First-principles data

Ca2BiO2(AsO4) (Cmc21, no. 36) by r2SCAN+rVV10 => shear modulus 35 GPa, Young's modulus 92 GPa
half-Heusler YPtBi by PBEsol => shear modulus 46 GPa, Young's modulus 120 GPa
Mg3SeS2 (Cc) by r2SCAN+rVV10 => shear modulus 19 GPa, Young's modulus 52 GPa
Cr2WO6 (Pbcn) by r2SCAN+U+rVV10 => shear modulus 90 GPa, Young's modulus 235 GPa
TbZrPt6 (Fm-3m, no. 225) by r2SCAN => shear modulus 93 GPa, Young's modulus 244 GPa
Cd3InAlO6 (R3m) by r2SCAN => shear modulus 26 GPa, Young's modulus 74 GPa
Ga5As3Se3 (Pmm2, no. 25) by r2SCAN => shear modulus 31 GPa, Young's modulus 77 GPa
Ho4GaGe3 (Pmm2) by r2SCAN => shear modulus 61 GPa, Young's modulus 149 GPa
SmAlO3 (Pnma, no. 62) by r2SCAN => shear modulus 125 GPa, Young's modulus 309 GPa; vs lab value: shear modulus 123 GPa (perovskite, isotropic aggregate value)
Mg6Cu16Si7 (Fm-3m, no. 225) by PBEsol => shear modulus 63 GPa, Young's modulus 161 GPa
L12 AgAu3 (Pm-3m, no. 221) by r2SCAN+rVV10 => shear modulus 27 GPa, Young's modulus 75 GPa
RbLiMoO4 (Cc) by r2SCAN => shear modulus 14 GPa, Young's modulus 35 GPa
SmMn4Al8 (I4/mmm) by r2SCAN => shear modulus 80 GPa, Young's modulus 187 GPa
ZnTi3N2 (P63/mmc, no. 194) by r2SCAN => shear modulus 117 GPa, Young's modulus 287 GPa
Ba2Mn2As2O (P63/mmc, no. 194) by r2SCAN+rVV10 => shear modulus 34 GPa, Young's modulus 85 GPa
Mg2TiIn4 (Cmmm, no. 65) by r2SCAN => shear modulus 26 GPa, Young's modulus 68 GPa
MnSn(BO3)2 (R-3, no. 148) by r2SCAN+U => shear modulus 73 GPa, Young's modulus 189 GPa
Hf3AsN (Cmcm) by r2SCAN => shear modulus 104 GPa, Young's modulus 262 GPa
Ag2HgGeSeS3 (Cm) by r2SCAN => shear modulus 15 GPa, Young's modulus 42 GPa
MgGa2PbAs4 (I-42m, no. 121) by r2SCAN+rVV10 => shear modulus 30 GPa, Young's modulus 76 GPa
Fe5SiO8 (R3m, no. 160) by r2SCAN+U => shear modulus 68 GPa, Young's modulus 181 GPa
YZrGa3 (Cmcm, no. 63) by r2SCAN => shear modulus 69 GPa, Young's modulus 166 GPa
TiCuSi (Pnma, no. 62) by r2SCAN => shear modulus 84 GPa, Young's modulus 215 GPa
Ti3Cu2O (P4132, no. 213) by r2SCAN => shear modulus 91 GPa, Young's modulus 229 GPa